Computed values

A Ga atom (bonded to 4 O; to 5 O without the defect; 2.32 Å from the defect) at an O vacancy (charge +2; the missing O was bonded to 2 In, 1 Ga and 1 Zn; nearest metals In at 2.3 Å, In at 2.3 Å, Ga at 2.3 Å, Zn at 2.4 Å and Ga at 3.6 Å) in amorphous In-Ga-Zn-O (In:Ga:Zn = 3:2:1) was studied in HSE06 on r²SCAN geometries (remark: such values missed their lab check; a learned potential made the glass; includes a lasting rearrangement of the glass), where its quadrupole coupling C_Q of ⁷¹Ga equals -14.9 MHz.
A Ga atom (bonded to 4 O at 1.85 to 1.96 Å) in indium gallium oxide (amorphous, 2 In per 1 Ga) (defect-free, quenched sample 8) was studied in HSE06 on r²SCAN geometries (remark: such values missed their lab check; a learned potential made the glass), where its quadrupole coupling C_Q of ⁷¹Ga equals 17.7 MHz.